When the neutral V_{Se} defect in Cs₂Pt₃Se₄ in #69 (Se-rich chemical potentials) is calculated with r2SCAN+rVV10, the formation energy is 2.68 eV.

We ran r2SCAN+U on NiAsO₃ in #148 and found that its magnetic moment is 0.00 μB/atom.

We ran r²SCAN on cadmium hafnate in #62 and found that its depth of the self-trapped hole's level is 1.46 eV and its hole self-trapping energy is 0.481 eV.

We ran r²SCAN on Hf₆Rh₇Al₁₆ in #225 and found that its volume is 15.7 Å³/atom.